Simulation summary

At the GGA-PBEsol level, Pd₃TeSe (R3) shows a near-Fermi-level density of states (DOS, window half-width ≈ 0.4 eV) of 0.360 states/eV per atom, a highest zone-center phonon frequency of the computed cell of 213.4 1/cm and a mixing energy relative to Pd₃Te₂ and Pd₃Se₂ in the R32 structure of -1.322 meV per atom.

According to GGA-PBEsol, Mo₂InGaO₆ (Pm) has a near-Fermi-level density of states (DOS, window half-width ≈ 0.4 eV) of 0.370 states/eV per atom, an isotropic shear modulus μ (Hill approximation) of 31.18 GPa, an E_Hill of 83.39 GPa, a highest zone-center phonon frequency of the computed cell of 688.8 1/cm, a highest spin magnetic moment among all atomic sites of 1.308 Bohr magnetons and a Poisson's ratio νH in the Hill approximation of 0.337.